Within r²SCAN+rVV10, the reaction SnCl3* → SnCl2* + Cl* (decomposition of an adsorbed fragment; the group's Cl moves to a surface Si atom that is three or more bonds from its site, and its Sn atom bonds to a surface Si atom that is three or more bonds from its site) at neighbouring atoms of two dimers in one row (Si-SnCl3 and Si-Cl) on otherwise clean Si(001)-2×1 (2.36 nm² cell) (remark: a state with two lone dangling bonds may have a lower, spin-polarized form; the surface rearranged as it relaxed) is found to have a newly formed Cl–Si bond distance in the final state of 2.08 Å and a newly formed Sn–Si bond distance in the final state of 2.96 Å.